Calculated properties

* cubic tantalum carbide (Fm3̄m, No. 225), Fe diffusing interstitially: r2SCAN q_Bader(Fe) at the transition state -0.01 e, local magnetic moment on Fe in the transition state 0 Bohr magnetons, V_rel (saddle point) 17.1 Å3, minimum Fe-C distance at the transition state 1.81 Å, minimum Fe-Ta distance at the transition state 2.00 Å
* additional iron atom in the amorphous Si₃N₄ matrix, q = 0, cell-to-cell mean: r2SCAN (remark: a learned potential made the glass; the guest binds to a flaw of the glass in some cells; charge or spin leaves the guest in some cells; an electronic state is unsure) Bader charge of iron (Fe) at the beginning of the diffusion hop 0.80 e, total magnetic moment in the initial state of migration 3.5 Bohr magnetons, nearest-neighbour distance of Fe in the initial state of migration 2.00 Å, deformation energy of the glass, initial site of the hop 2.70 eV